First-principles data

| formula | system | method | remark | result |
|---|---|---|---|---|
| CdTe (F-43m) at a substitutional Cl doping level of 9.0×10²⁰ cm⁻³ (Te-site dopant fraction x = 6.25%) | periodic array of neutral dopants, at the undoped r2SCAN+rVV10 lattice, no spin-orbit coupling | r2SCAN | not checked against measurements | unfolded spectral weight at the Fermi level 64 %; contribution of chlorine orbitals to the band on the Fermi surface (FS) 4.3 %; contribution of the replaced host atom to the band at the Fermi surface before doping 2.8 % |
| 2H-WSe2:P (P63/mmc, [P] = 3.2×10²⁰ cm⁻³, 1% of Se sites) | bulk layered crystal, periodic array of neutral dopants, at the undoped r2SCAN+rVV10 lattice, no spin-orbit coupling | LAK on r2SCAN+rVV10 geometries | not checked against measurements | unfolded spectral weight at the Fermi level 69 %; contribution of phosphorus orbitals to the band on the Fermi surface (FS) 6.3 %; contribution of the replaced host atom to the band at the Fermi surface before doping 0.3 % |
| P-4m2 Si3Ge with 1.9×10²⁰ In atoms/cm³ occupying 0.521% of the Si positions | ordered alloy, periodic array of neutral dopants, site beside 2 Si and 2 Ge, at the undoped r2SCAN lattice, site symmetry mm2, no spin-orbit coupling | LAK on r2SCAN geometries | not checked against measurements; another form is close in energy, and other methods may prefer it | unfolded spectral weight at the Fermi level 54 %; contribution of indium orbitals to the band on the Fermi surface (FS) 7.0 %; contribution of the replaced host atom to the band at the Fermi surface before doping 0.3 % |
| HfS2:Ta (space group P-3m1) with Ta substituting 11.1% of Hf, [Ta_Hf] = 1.7×10²¹ cm⁻³ | bulk layered crystal, periodic array of neutral dopants, at the undoped r2SCAN+rVV10 lattice, no spin-orbit coupling | LAK on r2SCAN+rVV10 geometries | not checked against measurements | unfolded spectral weight at the Fermi level 76 %; contribution of tantalum orbitals to the band on the Fermi surface (FS) 34 %; contribution of the replaced host atom to the band at the Fermi surface before doping 8.4 % |
| AlAs (F-43m) at a substitutional Ge doping level of 6.8×10²⁰ cm⁻³ (As-site dopant fraction x = 3.12%) | periodic array of neutral dopants, at the undoped r2SCAN lattice, no spin-orbit coupling | LAK on r2SCAN geometries | not checked against measurements | unfolded spectral weight at the Fermi level 63 %; contribution of germanium orbitals to the band on the Fermi surface (FS) 19 %; contribution of the replaced host atom to the band at the Fermi surface before doping 2.6 % |